First-principles data

compound; system; theory; remark; fraction of the surface covered by the molecules' van der Waals spheres; diameter of the widest opening [Å]; mean height of the molecules' top atoms above the surface [Å]
SiOCH model surface of methylated a-SiO2 (2.8 Si-CH3/nm², 1.4 OH/nm²); full inhibitor layer of (3-aminopropyl)triethoxysilane (bound by APTES + H* → SiC7H18NO2* + C2H6O), 1.45 nm² cell, 0.7 molecules per nm²; r2SCAN+rVV10; "another form might fill its gaps; one patch of a glass that a learned potential made; the slab may have a lower form; this layer may not form"; 0.44; 6.5; 4.3
clean W(110); inhibitor layer of 1-octanethiol (bound by OctSH → C8H17S* + ½ H2), 1.48 nm² cell, 0.7 molecules per nm²; r2SCAN+rVV10; -; 0.34; 8.1; 4.8
ruthenium (0001) surface with an ordered (2×2) oxygen adlayer in hcp hollows at 1/4 monolayer coverage; inhibitor layer of (dimethylamino)trimethylsilane (bound by SiMe3(NMe2) → SiC3H9* + C2H6N*), 1.76 nm² cell, 0.6 molecules per nm²; r2SCAN+rVV10; -; 0.31; 8.5; 3.5
clean Mo(110); inhibitor layer of 2,2,6,6-tetramethyl-3,5-heptanedione (enol) (bound by Hthd → C11H19O2* + ½ H2), 1.54 nm² cell, 0.7 molecules per nm²; r2SCAN+rVV10; -; 0.36; 6.6; 5.2
bare TiN(100); inhibitor layer of bis(dimethylamino)dimethylsilane (bound by SiMe2(NMe2)2 → SiC4H12N* + C2H6N*), 1.78 nm² cell, 0.6 molecules per nm²; r2SCAN+rVV10; -; 0.36; 9.0; 4.0
clean Cu(111); inhibitor layer of 1,3-dimethylimidazol-2-ylidene (bound by IMe → C5H7N2* + ½ H2), 1.48 nm² cell, 0.7 molecules per nm²; r2SCAN+rVV10; -; 0.20; 9.6; 5.3